Calculated properties

compound & symmetry & theory & result \\
\hline
ScInGaN3 & P21/m & GGA-PBE & mean distance from Ga to its 6 nearest neighbours 2.205 Å \\
monoclinic CuGaW$_{2}$O$_{8}$ & C2/c & r²SCAN & mean distance from Ga to its 6 nearest neighbours 1.987 Å \\
monoclinic GdAl$_{2}$GaO$_{6}$ & Cm & GGA-PBEsol & mean distance from Ga to its 6 nearest neighbours 2.053 Å; mean distance from Gd to its 6 nearest neighbours 2.258 Å \\
monoclinic Sc$_{3}$In$_{2}$GaN$_{6}$ & C2/m & GGA-PBE & mean distance from Ga to its 6 nearest neighbours 2.214 Å; mean distance from In to its 6 nearest neighbours 2.305 Å \\